First-principles data

Rb3KCu2P2 (Pm), point defect v_P⁰ (8-fold site), 32-atom cell, chemical potentials of the pure elements; PBEsol (remark: doubtful); ΔE_f: 3.5 eV
HfTi3C3N (R3m); LDA (remark: doubtful: it includes the strain energy of another functional's geometry); E_f: -1.4 eV/atom
InSnCrF6 (P3), 2D sheet, layer count 1; r2SCAN+rVV10 (remark: doubtful); maximum local spin moment: 2.860 Bohr magnetons
HgBiAs (P3m1), (11-20) surface plane, 10.2-Å-thick slab; HISS+SOC; calculated smallest valence-to-conduction band gap at the same k-point: 0.580 eV
La5In2As (I4/mcm), point defect Sb_As, on 1 of 4 sublattice sites; optPBE-vdW (remark: doubtful: it includes the strain energy of another functional's geometry); energy of substitution: 0.0 eV
Li2NiO2, thin (0001)-oriented layer, ca. 10 Å thick, outermost lithium exchanged for silver; r2SCAN; density of states within about 0.2 eV of the Fermi energy: 0.379 states/eV per atom; DOS spin polarization near E_F: 74.79 %; maximum local spin moment: 1.520 Bohr magnetons
Hf3Zr7Ga3Sb3 (P-62m), point defect Zr_Hf⁰, 32-atom cell, chemical potentials of the pure elements; SG4 (remark: doubtful: it includes the strain energy of another functional's geometry); ΔE_f: -0.3 eV
Ag2In2Sn (P4/mbm), (101) surface plane, 9.1-Å-thick slab; r2SCAN; calculated band-gap energy: 0.0 eV
Al4P2AsSb (Amm2), neutral As-on-Sb antisite, 48-atom cell; PBEsol; calculated largest energy gap near the Fermi level: 0.533 eV; calculated ε(lowest unoccupied) − ε(highest occupied): 0.533 eV
Ba2PoMnO6 (Fm-3m), point defect v_Po⁰, 40-atom host supercell; r2SCAN (remark: not the ground state; doubtful: the moment doesn't fit the electron count, so bands are partly filled on this k-mesh); total magnetization of the cell: 9.828 Bohr magnetons; maximum local spin moment: 2.807 Bohr magnetons
Ni2FeTaO6 (R3), point defect N_O (site 1 of 2), on 1 of 24 sublattice sites; r2SCAN; calculated largest energy gap near the Fermi level: 0.509 eV; calculated ε(lowest unoccupied) − ε(highest occupied): 0.238 eV
CaYAuSn (F-43m), (110) surface, 7.8 Å film; r2SCAN+SOC; workfunction: 3.4 eV
CsUAgSe3 (Cmcm); PBEsol; density of states within about 0.4 eV of the Fermi energy: 1.007 states/eV per atom; DOS spin polarization near E_F: 99.10 %; maximum local spin moment: 1.930 Bohr magnetons
alpha-Bi2SeO5, point defect v_Se⁰, 32-atom cell, chemical potentials of the pure elements; PET-OMat-S+D3(BJ) (machine-learned potential); ΔE_f: 6.2 eV
Pd2PtGe2 (Cmc21), (010) surface plane, 6.8-Å-thick slab; vdW-DF-cx (remark: doubtful: it includes the strain energy of another functional's geometry); surface energy σ: 1.2 J m-2
Au3In3Sn (R-3); BEEF-vdW; density of states within about 0.4 eV of the Fermi energy: 0.396 states/eV per atom
Y3ScO6 (R-3); r2SCAN; strong-absorption onset (α = 10 μm⁻¹): 5.591 eV; optical reflectance for 589 nm light: 11.22 %; RI at 589 nm: 2.007; k at 589 nm: 0.000; RI at 193 nm: 2.708; k at 193 nm: 0.733
NiAg2Al4 (I4mm), (100) surface plane, 4.3-Å-thick slab; HSE06; density of states within about 0.2 eV of the Fermi energy: 0.312 states/eV per atom
ZrSnO4 (I-4m2), (100) surface, 4.0 Å film; PBEsol; conduction band minimum below the vacuum level: 4.9 eV
Ti2CoNiPt4Al4 (Cm); EAM (force field); V/N: 15 A^3/atom
Mg2Pd (I41/amd), neutral Pd vacancy, 48-atom cell, Mg-rich; r2SCAN; ΔE_f: 0.4 eV
NaAg2TlSe2 (P-3m1), (11-20) surface, 11.1 Å film; HISS+SOC; calculated smallest valence-to-conduction band gap at the same k-point: 1.407 eV
Pb2Sn4TeSSe4 (Cmmm); PBEsol; E_f: -0.4 eV/atom
RbNiInCl6 (P312), (11-20) surface, 12.7 Å film; PBEsol; surface energy σ: 0.2 J m-2